Simulation summary

HSE06-D3(BJ)//r2SCAN+rVV10 with a ωB97M-V cluster correction gives the etch step (*Ge)2(*GeI)GeI + H2O(g) → (*Ge)2(*GeI)Ge(OH) + HI(g) (H2O replacing I) on germanium (100) surface in the 2×1 reconstruction with one iodine atom at each end of every dimer (1.28 nm² surface cell) (remark: not checked against measurements) an adsorption energy before reaction (negative if bound) of -0.31 eV, a reaction energy (from the separated reactants to the separated products) of 0.83 eV, a reaction energy (from the separated reactants to the adsorbed products, before desorption) of 0.46 eV and a desorption energy of the gaseous product of 0.37 eV.

rev-vdW-DF2//r2SCAN+rVV10 gives the reaction Ga-O-H* + SiH3(NiPr2) → Ga-O-SiH3* + HNiPr2 (next cycle's ligand exchange; following O-H* + GaMe3 → O-GaMe2* + CH4 and then O-GaMe2* + H2O → O-GaMe(OH)* + CH4 and then O-GaMe(OH)* + H2O → O-Ga(OH)2* + CH4; the grafted Ga is bonded to one O and one OH of the surface) on (101) face of α-cristobalite (SiO2) bearing 4.9 single silanols (≡Si–OH) per square nanometre (1.63 nm² supercell) (remark: not checked against measurements; the reference surface relaxed to a lower form; the starting fragment isn't quite the equation's) an adsorption energy before reaction (negative if bound) of -0.93 eV, a reaction energy (from the separated reactants to the separated products) of -0.54 eV, a reaction energy (from the separated reactants to the adsorbed products, before desorption) of -0.89 eV and a desorption energy of the gaseous product of 0.35 eV.

RPBE//r2SCAN+rVV10 predicts that the etch step HBr(g) → Br (on 1 Hf) + H (on 1 O), with the surface's H-O formed, and O-H parted (HBr splitting its H-Br bond, starting over Hf and O) on hydroxylated monoclinic HfO2(-111), with 2.3 terminal OH and 2.3 bridging OH per nm² (1.31 nm² cell) (remark: not checked against measurements) has an adsorption energy before reaction (negative if bound) of 0.04 eV and a reaction energy (from the separated reactants to the product) of -0.94 eV.

rev-vdW-DF2//r2SCAN+rVV10 predicts that the reaction NH2* + aniline → NHPh* + NH3 (surface group's replacement) on β-Si3N4(0001) (NH2: 6.0/nm², NH: 6.0/nm²) (1.50 nm² supercell) (remark: not checked against measurements) has an adsorption energy before reaction (negative if bound) of -0.52 eV, a reaction energy (from the separated reactants to the separated products) of 0.21 eV, a reaction energy (from the separated reactants to the separated products, at the best site found) of -0.25 eV, a reaction energy (from the separated reactants to the adsorbed products, before desorption) of 0.00 eV and a desorption energy of the gaseous product of 0.21 eV.

rev-vdW-DF2//r2SCAN+rVV10 predicts that the etch step F2(g) → F (on the site's own Si and its neighbour Si) + F (on the site's own Si), with the surface's Si-Si parted (the first reaction of F2 near the Si-Si back bond of (*Si)(*SiF)SiF2; once the site has reacted with 1 F2) on Si(110), with one F on each top Si atom (1.25 nm² cell) (remark: not checked against measurements) has an adsorption energy before reaction (negative if bound) of -0.12 eV and a reaction energy (from the separated reactants to the product) of -6.69 eV.

ωB97M-V//r2SCAN+rVV10 predicts that the reaction AsH2C(CH3)3(g) + Cl* → AsHC(CH3)3* + HCl(g) (exchange with a surface group; the molecule's H atom bonds to the surface group's Cl atom, and the rest of the molecule stays on the surface) at a surface Ga atom on otherwise clean GaAs(110) (a neighbouring As bears H, 1.35 nm² cell) (remark: not checked against measurements) has an adsorption energy before reaction (negative if bound) of -1.10 eV and a reaction energy (from the separated reactants to the separated products) of 0.81 eV.

rev-vdW-DF2//r2SCAN+rVV10 gives the etch step *GaF + HF(g) → *GaF-F + H (on 1 N) (HF splitting its H-F bond) on GaN(10-10) with all outermost Ga and N atoms singly capped by F and H respectively (0.99 nm² surface cell) (remark: not checked against measurements) an adsorption energy before reaction (negative if bound) of -0.51 eV and a reaction energy (from the separated reactants to the product) of 0.36 eV.

r2SCAN+rVV10 gives the ligand transfer F* + HCOOH → HCOO* + HF, which hands HCOO to a top Zr atom (originally bonded to 6 F) on ZrF4 (β polymorph), (100) surface (1.54 nm² surface cell) (remark: not checked against measurements) an adsorption energy before reaction (negative if bound) of -1.58 eV, a reaction energy (from the separated reactants to the adsorbed products, before desorption) of -0.34 eV and a reaction energy (from the separated reactants to the separated products, in the surface's lowest form found) of -0.51 eV.

r2SCAN+rVV10 predicts that the etch step (*Ge)(*Si)(*SiCl)GeCl + Cl(g) → (*Si)(*SiCl)GeCl2 + *Ge• (Cl• breaking the Ge-Ge back bond) on Si0.5Ge0.5(100)-(2×1), with one Cl on each dimer atom (at a site where one Ge atom starts bonded to Cl at 2.16, Si at 2.41, Si at 2.47, Ge at 2.44 Å, 1.22 nm² cell) (remark: not checked against measurements; one random arrangement of the alloy; without the halogen atom's spin-orbit coupling) has an adsorption energy before reaction (negative if bound) of -0.32 eV.

r2SCAN+rVV10 predicts that the reaction CoCp2 → Co(C5H5)* + C5H5* (dissociative adsorption) on Co(0001) clean surface (0.84 nm² surface cell) (remark: not checked against measurements) has an adsorption energy before reaction (negative if bound) of -1.24 eV, a reaction energy (from the separated reactants to the product) of -2.95 eV and a reaction energy (from the separated reactants to the product, at the best site found) of -3.00 eV.

r2SCAN+rVV10 gives the etch step CF3I(g) → CF3 (on 1 O) + I (on 1 Al), with the surface's O-Al and O-Al formed, and O-Al parted (CF3I breaking its C-I bond) on bare amorphous Al2O3 (1.11 nm² cell) (remark: not checked against measurements; one patch of a glass that a learned potential made) an adsorption energy before reaction (negative if bound) of -0.57 eV and a reaction energy (from the separated reactants to the product) of -1.86 eV.

HSE06-D3(BJ)//r2SCAN+rVV10 gives the reaction AsH2C(CH3)3(g) + Cl* → AsHC(CH3)3* + HCl(g) (exchange with a surface group; the molecule's H atom bonds to the surface group's Cl atom, and the rest of the molecule stays on the surface) at a surface Ga atom on otherwise uncovered (110) surface of GaSb (neighbouring Sb site occupied by H, cell area 1.58 nm²) (remark: not checked against measurements) an adsorption energy before reaction (negative if bound) of -1.48 eV, a reaction energy (from the separated reactants to the separated products) of 0.24 eV, a reaction energy (from the separated reactants to the adsorbed products, before desorption) of -0.34 eV and a desorption energy of the gaseous product of 0.58 eV.

RPBE//r2SCAN+rVV10 predicts that the reaction S-H* + Ti(NMe2)4 → S-Ti(NMe2)3* + HNMe2 (first ligand exchange) on zinc-blende ZnS(110), with one H2S for each top Zn, a third of them split into SH and H (1.22 nm² cell) (remark: not checked against measurements; the reference surface relaxed to a lower form) has an adsorption energy before reaction (negative if bound) of 1.02 eV, a reaction energy (from the separated reactants to the separated products) of -0.27 eV, a reaction energy (from the separated reactants to the adsorbed products, before desorption) of 0.07 eV and a desorption energy of the gaseous product of -0.34 eV.

ωB97M-V//r2SCAN+rVV10 with a CCSD(T) cluster correction predicts that the reaction SiH2Cl2(g) + Cl* → H* + SiHCl3(g) (exchange with a surface group; the two bonds swap partners) at a surface Sn atom next to Ge on Cl-covered Ge(001)-2×1 (2.56 nm² cell) (remark: not checked against measurements) has an adsorption energy before reaction (negative if bound) of -0.31 eV, a reaction energy (from the separated reactants to the separated products) of -0.18 eV, a reaction energy (from the separated reactants to the adsorbed products, before desorption) of -0.53 eV and a desorption energy of the gaseous product of 0.36 eV.

RPBE//r2SCAN+rVV10 predicts that the ligand transfer F* + BBr3 → Br* + BFBr2, which hands Br to a top Zn atom (originally bonded to 5 F) on ZnF2(110) (1.65 nm² cell) (remark: not checked against measurements) has an adsorption energy before reaction (negative if bound) of -0.18 eV, a reaction energy (from the separated reactants to the adsorbed products, before desorption) of -0.14 eV and a reaction energy (from the separated reactants to the separated products, in the surface's lowest form found) of -0.82 eV.

r2SCAN+rVV10 predicts that the reaction O-GaCl2* + H2O → O-GaCl(OH)* + HCl (co-reactant's ligand exchange; following O-H* + GaCl3 → O-GaCl2* + HCl; the grafted Ga is bonded to one O and one OH of the surface) on hydroxylated rutile SnO2(110) with 4.7 on-top OH and 4.7 bridging OH per square nanometre (1.29 nm² surface cell) (remark: not checked against measurements; sensitive to the slab's thickness) has an adsorption energy before reaction (negative if bound) of -0.80 eV, a reaction energy (from the separated reactants to the separated products) of 0.39 eV, a reaction energy (from the separated reactants to the separated products, at the best site found) of 0.27 eV, a reaction energy (from the separated reactants to the adsorbed products, before desorption) of 0.10 eV and a desorption energy of the gaseous product of 0.29 eV.

RPBE//r2SCAN+rVV10 predicts that the reaction H2O → OH* + H* (dissociative adsorption) on TiN(100) clean surface (1.16 nm² surface cell) (remark: not checked against measurements; its electronic state is in doubt) has an adsorption energy before reaction (negative if bound) of -0.18 eV and a reaction energy (from the separated reactants to the product) of 0.04 eV.

RPBE//r2SCAN+rVV10 gives the reaction Si2H6(g) → SiH3* + SiH3* (dissociative adsorption; SiH3 goes to the In atom and SiH3 to the P atom) at two top atoms that face each other across a trough (bare In and bare P) on clean InP(110) surface (1.47 nm² supercell) (remark: not checked against measurements) an adsorption energy before reaction (negative if bound) of 0.20 eV and a reaction energy (from the separated reactants to the product) of 0.18 eV.

ωB97M-V//r2SCAN+rVV10 predicts that the ligand transfer F* + BCl3 → Cl* + BFCl2, which hands Cl to a top Cd atom (originally bonded to 7 F) on CdF2(111) surface (1.50 nm² surface cell) (remark: not checked against measurements) has an adsorption energy before reaction (negative if bound) of -1.56 eV, a reaction energy (from the separated reactants to the separated products) of -1.38 eV, a reaction energy (from the separated reactants to the adsorbed products, before desorption) of -1.69 eV and a desorption energy of the gaseous product of 0.31 eV.

ωB97M-V//r2SCAN+rVV10 predicts that the ligand transfer O* + CF4 → O-CF3* + F*, which hands F to a top Mg atom (originally bonded to 5 O) on clean MgO(100) surface (1.41 nm² surface cell) (remark: not checked against measurements) has an adsorption energy before reaction (negative if bound) of -0.26 eV and a reaction energy (from the separated reactants to the product) of -0.59 eV.